Compound & Case & Functional & Remark & Initial-state O 1s core-level binding energy shift relative to the O average in the defect-free film [eV] & Initial-state chemical shift of the O 1s XPS binding energy from the same atom's defect-free value [eV] \\
\hline
InGaZnO4 in the amorphous phase & O atom (bonded to 1 In, 1 Ga and 2 Zn; 2.73 Å from the defect) at interstitial H (charge -1; as H on metal; nearest metals Zn at 1.6 Å, Zn at 1.8 Å, In at 2.7 Å, In at 2.7 Å and Zn at 3.2 Å) & r2SCAN & not checked against measurements; a learned potential made the glass; usually not the lowest form at this charge; includes a lasting rearrangement of the glass; without the cell's charged background, about 0.2 eV higher per unit of positive charge; with the core hole its sign may differ & -0.12 & -0.25 \\
a-InGaZnO (In:Ga:Zn = 2:1:2) & O atom (bonded to 1 In and 2 Zn; to 2 In and 2 Zn without the defect; 3.64 Å from the defect) at interstitial H (charge +1; as a hydroxyl; nearest metals In at 2.6 Å, In at 2.7 Å, Zn at 2.7 Å, Zn at 2.8 Å and Zn at 3.0 Å) & r2SCAN & not checked against measurements; a learned potential made the glass; without the cell's charged background, about 0.2 eV higher per unit of positive charge; with the core hole its sign may differ & -0.57 & -0.36 \\
amorphous In-Ga oxide (In:Ga = 1:1) & O atom (bonded to 1 In and 2 Ga; 2.70 Å from the defect) at an O vacancy holding two H (charge +2; as one H on metal and a hydroxyl; the missing O was bonded to 2 In and 1 Ga; nearest metals Ga at 1.9 Å, In at 2.3 Å, In at 2.3 Å, Ga at 3.6 Å and In at 3.7 Å) & r2SCAN & not checked against measurements; a learned potential made the glass; without the cell's charged background, about 0.2 eV higher per unit of positive charge; with the core hole its sign may differ & 0.81 & 0.56 \\
amorphous In-Ga oxide (In:Ga = 2:1) & O atom (bonded to 3 In and 1 Ga; 3.88 Å from the defect) at interstitial H (charge +1; as a hydroxyl; nearest metals In at 2.4 Å, In at 2.6 Å, In at 2.7 Å, In at 2.7 Å and Ga at 2.9 Å) & r2SCAN & not checked against measurements; a learned potential made the glass; without the cell's charged background, about 0.2 eV higher per unit of positive charge; with the core hole its sign may differ & 0.90 & 0.22 \\
a-InGaZnO (In:Ga:Zn = 1:3:6) & O atom (bonded to 1 Ga and 3 Zn; 3.95 Å from the defect) at an O vacancy (charge +2; the missing O was bonded to 1 In, 1 Ga and 1 Zn; nearest metals Ga at 2.3 Å, Zn at 2.4 Å, In at 2.5 Å, Ga at 2.7 Å and Zn at 3.2 Å) & r2SCAN & not checked against measurements; a learned potential made the glass; without the cell's charged background, about 0.2 eV higher per unit of positive charge; with the core hole its sign may differ & 0.56 & 0.19 \\
amorphous Ga-Zn-O with Ga:Zn = 2:1 & O atom (bonded to 2 Ga and 1 Zn; 3.46 Å from the defect) at an O vacancy (charge 0; the missing O was bonded to 3 Ga; nearest metals Ga at 1.4 Å, Ga at 1.6 Å, Ga at 2.3 Å, Zn at 3.2 Å and Ga at 3.3 Å) & r2SCAN & not checked against measurements; a learned potential made the glass; with the core hole its sign may differ & -0.11 & -0.03 \\
amorphous Ga-Zn-O with Ga:Zn = 5:1 & O atom (bonded to 3 Ga; 2.52 Å from the defect) at interstitial H (charge -1; as H on metal; nearest metals Ga at 1.5 Å, Ga at 1.8 Å, Ga at 3.0 Å, Ga at 3.1 Å and Ga at 3.2 Å) & r2SCAN & not checked against measurements; a learned potential made the glass; usually not the lowest form at this charge; without the cell's charged background, about 0.2 eV higher per unit of positive charge; with the core hole its sign may differ & -0.15 & -0.42 \\
a-InGaZnO (In:Ga:Zn = 5:1:6) & O atom (bonded to 1 In, 1 Ga and 1 Zn; 3.16 Å from the defect) at an O vacancy (charge +2; the missing O was bonded to 2 In and 1 Ga; nearest metals In at 2.2 Å, Ga at 2.5 Å, Zn at 3.2 Å, Zn at 3.3 Å and In at 3.3 Å) & r2SCAN & not checked against measurements; a learned potential made the glass; includes a lasting rearrangement of the glass; without the cell's charged background, about 0.2 eV higher per unit of positive charge; with the core hole its sign may differ & 0.11 & -0.33 \\
a-InGaZnO (In:Ga:Zn = 4:2:3) & O atom (bonded to 1 In, 1 Ga and 2 Zn; 3.80 Å from the defect) at interstitial H (charge +1; as a hydroxyl; nearest metals Ga at 2.4 Å, Zn at 2.5 Å, In at 2.5 Å, Zn at 2.7 Å and In at 2.7 Å) & r2SCAN & not checked against measurements; a learned potential made the glass; without the cell's charged background, about 0.2 eV higher per unit of positive charge; with the core hole its sign may differ & 0.66 & 0.17 \\
amorphous In-Ga-Zn oxide (In:Ga:Zn = 2:1:3) & O atom (bonded to 2 In, 1 Ga and 2 Zn; to 1 In, 1 Ga and 2 Zn without the defect; 3.50 Å from the defect) at an O vacancy holding one H (charge -1; as H on metal; the missing O was bonded to 1 In, 1 Ga and 2 Zn; nearest metals In at 1.9 Å, Ga at 1.9 Å, Zn at 2.4 Å, Zn at 2.4 Å and Zn at 3.4 Å) & r2SCAN & not checked against measurements; a learned potential made the glass; it may ionize in a larger cell; metals trap two of the electrons, and in HSE06 such forms are almost never as stable as charge +1; without the cell's charged background, about 0.2 eV higher per unit of positive charge; with the core hole its sign may differ & 0.07 & -0.41 \\
In2O3 in the amorphous phase & O atom (bonded to 3 In; 3.09 Å from the defect) at an O vacancy holding one H (charge +1; as H on metal; the missing O was bonded to 4 In; nearest metals In at 2.0 Å, In at 2.5 Å, In at 2.6 Å, In at 3.0 Å and In at 3.7 Å) & r2SCAN & not checked against measurements; a learned potential made the glass; without the cell's charged background, about 0.2 eV higher per unit of positive charge; with the core hole its sign may differ & 0.12 & -0.02 \\
a-InGaZnO (In:Ga:Zn = 2:1:1) & O atom (bonded to 2 In and 1 Ga; 3.26 Å from the defect) at an O vacancy (charge +2; the missing O was bonded to 2 In and 1 Zn; nearest metals In at 2.2 Å, Zn at 2.4 Å, In at 2.4 Å, In at 3.1 Å and Zn at 3.2 Å) & r2SCAN & not checked against measurements; a learned potential made the glass; without the cell's charged background, about 0.2 eV higher per unit of positive charge; with the core hole its sign may differ & -0.01 & 0.04 \\
a-InGaZnO (In:Ga:Zn = 5:1:3) & O atom (bonded to 3 In; 3.26 Å from the defect) at an O vacancy holding one H (charge +1; as H on metal; the missing O was bonded to 2 In, 1 Ga and 1 Zn; nearest metals In at 2.0 Å, In at 2.2 Å, Zn at 2.5 Å, Ga at 2.8 Å and Zn at 3.6 Å) & r2SCAN & not checked against measurements; a learned potential made the glass; the structure isn't a minimum in HSE06; without the cell's charged background, about 0.2 eV higher per unit of positive charge; with the core hole its sign may differ & -0.58 & 0.03 \\
a-InGaZnO (In:Ga:Zn = 3:1:2) & O atom (bonded to 1 In, 2 Ga and 1 Zn; 3.11 Å from the defect) at an O vacancy (charge +2; the missing O was bonded to 2 In and 1 Ga; nearest metals In at 2.2 Å, In at 2.5 Å, Ga at 3.0 Å, Ga at 3.1 Å and In at 3.3 Å) & r2SCAN & not checked against measurements; a learned potential made the glass; includes a lasting rearrangement of the glass; without the cell's charged background, about 0.2 eV higher per unit of positive charge; with the core hole its sign may differ & -0.09 & -0.33 \\
a-InGaZnO (In:Ga:Zn = 2:2:1) & O atom (bonded to 1 In, 2 Ga and 1 Zn; to 1 In, 1 Ga and 1 Zn without the defect; 3.81 Å from the defect) at interstitial H (charge +1; as a hydroxyl; nearest metals Ga at 2.3 Å, Ga at 2.3 Å, Zn at 2.4 Å, Zn at 2.5 Å and In at 2.6 Å) & r2SCAN & not checked against measurements; a learned potential made the glass; includes a lasting rearrangement of the glass; without the cell's charged background, about 0.2 eV higher per unit of positive charge; with the core hole its sign may differ & 0.79 & 0.71 \\
a-InGaZnO (In:Ga:Zn = 10:1:1) & O atom (bonded to 4 In; to 3 In without the defect; 2.73 Å from the defect) at an O vacancy holding two H (charge 0; as two H on metals; the missing O was bonded to 3 In; nearest metals In at 1.7 Å, In at 2.3 Å, In at 2.3 Å, In at 3.1 Å and In at 3.6 Å) & r2SCAN & not checked against measurements; a learned potential made the glass; with the core hole its sign may differ & 0.19 & 0.18 \\
amorphous In-Zn-O with In:Zn = 2:1 & O atom (bonded to 4 In; 3.62 Å from the defect) at interstitial H (charge -1; as a hydroxyl; nearest metals Zn at 2.6 Å, In at 2.7 Å, In at 2.8 Å, Zn at 2.9 Å and In at 3.1 Å) & r2SCAN & not checked against measurements; a learned potential made the glass; it may ionize in a larger cell; metals trap two of the electrons, and in HSE06 such forms are almost never as stable as charge +1; without the cell's charged background, about 0.2 eV higher per unit of positive charge; with the core hole its sign may differ & -0.17 & 0.02 \\
a-InGaZnO (In:Ga:Zn = 3:1:1) & O atom (bonded to 4 In; 2.83 Å from the defect) at an O vacancy (charge 0; the missing O was bonded to 3 In; nearest metals In at 1.7 Å, In at 2.0 Å, In at 2.6 Å, Zn at 3.3 Å and In at 3.6 Å) & r2SCAN & not checked against measurements; a learned potential made the glass; with the core hole its sign may differ & 0.37 & 0.19 \\
amorphous In-Zn oxide (In:Zn = 1:2) & O atom (of a hydroxyl; neighbours In at 2.24 Å (which has 6 O), In at 2.26 Å (6 O), In at 2.28 Å (3 O); H at 1.005 Å; 1.0 Å from the defect) at interstitial H (charge -1; as a hydroxyl; nearest metals In at 2.6 Å, Zn at 2.7 Å, In at 2.8 Å, Zn at 2.8 Å and Zn at 2.9 Å) & r2SCAN & not checked against measurements; a learned potential made the glass; metals trap two of the electrons, and in HSE06 such forms are almost never as stable as charge +1; includes a lasting rearrangement of the glass; without the cell's charged background, about 0.2 eV higher per unit of positive charge; with the core hole its sign may differ & 0.17 & 0.47 \\
amorphous In-Zn-O with In:Zn = 1:5 & O atom (bonded to 1 In and 3 Zn; 3.20 Å from the defect) at an O vacancy holding one H (charge +1; as H on metal; the missing O was bonded to 4 Zn; nearest metals Zn at 1.9 Å, Zn at 2.0 Å, Zn at 2.0 Å, Zn at 2.8 Å and Zn at 3.1 Å) & r2SCAN & not checked against measurements; a learned potential made the glass; without the cell's charged background, about 0.2 eV higher per unit of positive charge; with the core hole its sign may differ & -0.06 & 0.03 \\
amorphous In-Ga oxide (In:Ga = 3:1) & O atom (bonded to 2 In and 1 Ga; 3.41 Å from the defect) at an O vacancy (charge 0; the missing O was bonded to 2 In and 1 Ga; nearest metals Ga at 1.6 Å, In at 2.0 Å, In at 2.6 Å, In at 2.9 Å and In at 3.7 Å) & r2SCAN & not checked against measurements; a learned potential made the glass; with the core hole its sign may differ & 0.40 & 0.11 \\
a-InGaZnO (In:Ga:Zn = 1:3:2) & O atom (bonded to 1 In, 1 Ga and 1 Zn; 2.92 Å from the defect) at an O vacancy (charge +2; the missing O was bonded to 2 In, 1 Ga and 1 Zn; nearest metals In at 2.1 Å, Ga at 2.2 Å, Zn at 2.5 Å, Zn at 3.6 Å and In at 3.6 Å) & r2SCAN & not checked against measurements; a learned potential made the glass; without the cell's charged background, about 0.2 eV higher per unit of positive charge; with the core hole its sign may differ & 0.02 & 0.23 \\
a-InGaZnO (In:Ga:Zn = 4:1:1) & O atom (bonded to 1 In, 1 Ga and 2 Zn; 2.36 Å from the defect) at an O vacancy (charge +2; the missing O was bonded to 3 In and 1 Zn; nearest metals In at 2.3 Å, In at 2.4 Å, In at 2.4 Å, Zn at 2.7 Å and Ga at 3.6 Å) & r2SCAN & not checked against measurements; a learned potential made the glass; includes a lasting rearrangement of the glass; without the cell's charged background, about 0.2 eV higher per unit of positive charge; with the core hole its sign may differ & 0.13 & 0.45 \\
Ga2O3 in the amorphous phase & O atom (bonded to 3 Ga; 3.01 Å from the defect) at interstitial H (charge -1; as a hydroxyl; nearest metals Ga at 2.0 Å, Ga at 2.5 Å, Ga at 2.5 Å, Ga at 3.1 Å and Ga at 3.7 Å) & r2SCAN & not checked against measurements; a learned potential made the glass; metals trap two of the electrons, and in HSE06 such forms are almost never as stable as charge +1; without the cell's charged background, about 0.2 eV higher per unit of positive charge; with the core hole its sign may differ & -0.27 & 0.06 \\
amorphous In-Ga-O with In:Ga = 1:5 & O atom (bonded to 3 Ga; 3.80 Å from the defect) at interstitial H (charge +1; as a hydroxyl; nearest metals Ga at 2.3 Å, Ga at 2.4 Å, Ga at 2.5 Å, Ga at 2.8 Å and Ga at 3.4 Å) & r2SCAN & not checked against measurements; a learned potential made the glass; includes a lasting rearrangement of the glass; without the cell's charged background, about 0.2 eV higher per unit of positive charge; with the core hole its sign may differ & 0.03 & 0.06 \\
amorphous In-Zn-O with In:Zn = 5:1 & O atom (bonded to 3 In; 3.38 Å from the defect) at an O vacancy (charge 0; the missing O was bonded to 3 In; nearest metals In at 1.9 Å, In at 2.5 Å, In at 2.5 Å, In at 3.1 Å and In at 3.3 Å) & r2SCAN & not checked against measurements; a learned potential made the glass; it may ionize in a larger cell; with the core hole its sign may differ & -0.19 & 0.18 \\
amorphous In-Ga-Zn oxide (In:Ga:Zn = 1:1:4) & O atom (bonded to 1 In and 3 Zn; 3.21 Å from the defect) at interstitial H (charge -1; as H on metal; nearest metals Zn at 1.7 Å, Zn at 1.8 Å, Zn at 2.4 Å, Zn at 2.6 Å and Zn at 2.6 Å) & r2SCAN & not checked against measurements; a learned potential made the glass; usually not the lowest form at this charge; without the cell's charged background, about 0.2 eV higher per unit of positive charge; with the core hole its sign may differ & -0.27 & -0.05 \\
amorphous In-Ga oxide (In:Ga = 1:2) & O atom (bonded to 2 In and 1 Ga; 2.73 Å from the defect) at an O vacancy (charge 0; the missing O was bonded to 2 In and 1 Ga; nearest metals Ga at 1.6 Å, In at 1.9 Å, In at 2.4 Å, Ga at 3.0 Å and Ga at 3.4 Å) & r2SCAN & not checked against measurements; a learned potential made the glass; with the core hole its sign may differ & 0.00 & -0.12 \\
a-InGaZnO (In:Ga:Zn = 3:2:1) & O atom (neighbours Ga at 1.84 Å (which has 4 O), Zn at 1.96 Å (4 O), In at 2.04 Å (4 O); 2.72 Å from the defect) at an O vacancy (charge +2; the missing O was bonded to 2 In and 1 Zn; nearest metals In at 2.3 Å, In at 2.6 Å, Zn at 2.8 Å, Ga at 2.9 Å and Ga at 3.4 Å) & r2SCAN & not checked against measurements; a learned potential made the glass; without the cell's charged background, about 0.2 eV higher per unit of positive charge; with the core hole its sign may differ & 0.05 & 0.71 \\
a-InGaZnO (In:Ga:Zn = 1:1:2) & O atom (bonded to 1 In and 3 Zn; 3.07 Å from the defect) at an O vacancy holding one H (charge +1; as H on metal; the missing O was bonded to 1 In and 3 Zn; nearest metals Zn at 1.8 Å, In at 2.1 Å, Zn at 2.3 Å, Zn at 2.5 Å and Zn at 3.6 Å) & r2SCAN & not checked against measurements; a learned potential made the glass; without the cell's charged background, about 0.2 eV higher per unit of positive charge; with the core hole its sign may differ & 0.37 & 0.31 \\
a-InGaZnO (In:Ga:Zn = 1:2:1) & O atom (bonded to 1 In, 2 Ga and 1 Zn; 3.35 Å from the defect) at an O vacancy (charge 0; the missing O was bonded to 1 In, 2 Ga and 1 Zn; nearest metals Ga at 1.6 Å, In at 1.7 Å, Ga at 2.1 Å, Zn at 2.5 Å and Zn at 3.6 Å) & r2SCAN & not checked against measurements; a learned potential made the glass; with the core hole its sign may differ & 0.21 & -0.21 \\